DFT results

ordered AlSb0.5As0.5 (space group P-4m2), copper-on-aluminum substitution (Cu_Al), an ordered alloy, in the growth that favours it most, with chemical potentials relative to the elements of -0.11 eV for Cu and -0.48 eV for Al / r2SCAN+rVV10 with HSE06 band edges + a polaron self-interaction correction (remark: not checked against measurements) / defect formation energy at the valence band maximum (q = -1) 2.19 eV / E_form (EF at midgap) 1.53 eV